interstitial O2 molecule in InGaZnO4 (amorphous, 3 K/ps cooling), at the edge of a void, where it stays an S = 1 O2 molecule at net charge 0, neither O attached to a metal atom
functional: HSE06 (relaxed in HSE06)
remark: a learned potential made the glass; not checked against measurements, and a related check on crystals missed; one site in one model
effective correlation energy U: -0.31 eV